Computed values

Cs2Zn2STe2 in C2/m, (010) surface, 11.0 Å film by HSEsol => computed smallest valence-to-conduction band gap at the same k-point 2.818 eV
(11-20)-oriented trigonal Ni1 Pt2 Si3 Ti3 surface in P3m1, slab thickness = 4.1 Å by r2SCAN+rVV10 => electron affinity 4.1 eV
(1 1 0)-oriented orthorhombic Cs2 Pd3 S4 surface in Fmmm, slab thickness = 5.4 Å by r2SCAN+rVV10+SOC (remark: doubtful: it includes the strain energy of another functional's geometry) => surface energy γ 0.8 J/m²
rhombohedral K1 Sc1 Se1 Te1 in R3m by HSE06 => computed largest energy gap near the Fermi level 1.698 eV, computed energy gap between occupied and unoccupied states 1.698 eV
(1 1 0)-oriented tetragonal Mo1 Si6 Ta1 W1 surface in I4mm, slab thickness = 4.5 Å by PBEsol => electronic density of states near the Fermi level (within about 0.2 eV) 0.732 states/eV per atom
tetragonal Fe1 Ni1 Pt2 in P4/mmm, substitutional Cd impurity at the Ni site (CdNi), doped with 25% cadmium by PBEsol => electronic density of states near the Fermi level (within about 0.4 eV) 0.929 states/eV per atom, spin polarization near the Fermi level -56.86 %, total magnetization of the cell 17.54 Bohr magnetons, largest local magnetic moment (spin contribution) 3.173 Bohr magnetons
(0 0 1)-oriented tetragonal Ge1 Si2 surface in I4₁/amd, 12.4 Å slab, dangling bonds saturated with H by r2SCAN => computed band gap E_g 1.2 eV
rhombohedral Al2 As1 B4 N5 in R3 by HSE06 => computed largest energy gap near the Fermi level 4.345 eV, computed energy gap between occupied and unoccupied states 4.345 eV